DFT results

formula	symmetry	case	functional	remark	θD from elastic constants [K]
TaMoCoRh	Pmmm	-	PET-OMat-S (machine-learned potential)	-	352.7
AlAg	No. 187	1:1 superlattice	DFT-PBEsol	-	303.5
Ti₂MgZnGa₂	No. 187	1:1 superlattice	PET-MAD-S 1.6 (machine-learned potential)	-	428.6
RhAuCd₂In₂	No. 99	1:1 superlattice	PET-MAD-S 1.6 (machine-learned potential)	-	131.5
HfZrW₂Si₂	No. 42	-	PET-OMat-S (machine-learned potential)	-	389.8
Cd₂C₃	No. 12	-	PET-OMat-S (machine-learned potential)	doubtful	280.9
ZrVPt₄Ga₂	No. 187	1:1 superlattice	PET-OMat-S (machine-learned potential)	-	243.8
CsAg₂I₂Br	No. 63	-	SevenNet-l3i5 (machine-learned potential)	-	83.03